Calculated properties

| Crystal | Space group | Case | Functional | Result |
|---|---|---|---|---|
| La3Cu3Sb4 | I-43d | +1.5% biaxial strain in the (110) plane, other dimensions held | r²SCAN | mean nearest-neighbour distance 2.837 Å; smallest first-neighbour distance of copper 2.737 Å; maximum first-shell bond length around copper 3.066 Å |
| Ag₆MnTi | P4/mmm | on the lattice of TiMnPd6 | r²SCAN | mean nearest-neighbour distance 2.751 Å; ⟨d⟩ from the Ag site to its 12 NNs 2.760 Å |
| Pt₃Nb₂S₄Se₆ | P3m1 | on the lattice of V2Pt3S4Se6 | rev-vdW-DF2 | mean nearest-neighbour distance 2.503 Å; ⟨d⟩ from the Nb site to its 6 NNs 2.551 Å |
| Ba2MnN3 | P-1 | on the lattice of Ca2MnN3 | PBEsol | mean nearest-neighbour distance 1.934 Å; ⟨d⟩ from the Ba site to its 7 NNs 2.602 Å |
| MoTa₇ | I4/mmm | +1.5% biaxial strain in the (001) plane, other dimensions held | r²SCAN | mean nearest-neighbour distance 2.858 Å; smallest first-neighbour distance of tantalum 2.852 Å; maximum first-shell bond length around tantalum 3.362 Å |
| Li₂NaKRb₄Te₄ | I4̄2m | on the lattice of Rb4NaAgLi2Te4 | PBEsol | mean nearest-neighbour distance 3.159 Å; ⟨d⟩ from the K site to its 4 NNs 3.122 Å |
| Sn₃Si₅C₈ | P3m1 | on the lattice of Ge3Si5C8 | rev-vdW-DF2 | mean nearest-neighbour distance 1.864 Å; average distance from the Sn site to its first coordination shell 2.274 Å |
| Al2Zr2TeSe | P4mm | +2% biaxial strain in the (110) plane, other dimensions held | r²SCAN | mean nearest-neighbour distance 2.737 Å; smallest first-neighbour distance of selenium 2.611 Å; maximum first-shell bond length around selenium 3.289 Å |